Simulation summary

| Crystal | Symmetry | Case | Theory | Remark | Ionization potential [eV] |
|---|---|---|---|---|---|
| Fe2Ga2S5 | P6_3/mmc, No. 194 | two-dimensional crystal, 2 layers | HSE | not the ground state | 4.97 |
| LaHS2 | P2_1/m, No. 11 | (010) slab, 13.2 Å film | HSE | - | 6.17 |
| BaAlSnH | - | film, in (11-20) orientation,, about 11 Å thick (on the ordered crystal's own axes) | r²SCAN | - | 3.91 |
| WMo2S6 | - | Cr substituting for W in a sheet, 1 in 4 | GAM | - | 5.81 |
| NaCNS | Pnma, No. 62 | (110) slab, 9.6 Å film | HSE | - | 6.00 |
| Fr4OCl2 | - | film, in (100) orientation,, about 14 Å thick (on the ordered crystal's own axes), with Rb for the outermost Fr | optPBE-vdW | - | 2.38 |
| Ca2SCl2 | R-3m, No. 166 | two-dimensional crystal, 3 layers | rev-vdW-DF2 | - | 7.22 |
| Cs2CuAuBr6 | I4/mmm | (100) surface, 7.5 Å film | HSE | - | 6.71 |